First-principles data

WC run on BeHg3Te4 (P-43m) (remark: doubtful: the gap is so narrow that the bands may be crossed or inverted) finished: theoretical bandgap energy = 0.13 eV